Simulation summary

With rev-vdW-DF2, we obtain for the reaction Co(tmeda)Cl* → CoCl* + tmeda* on Co/Si-terminated CoSi(100) (tmeda: tetramethylethylenediamine) a Co-N distance in the transition state (breaking bond) of 3.87 Å, a magnitude of the transition state's imaginary frequency (rigid slab) of 59 cm-1 and a net Bader charge on the adsorbate in the transition state of -0.63 e.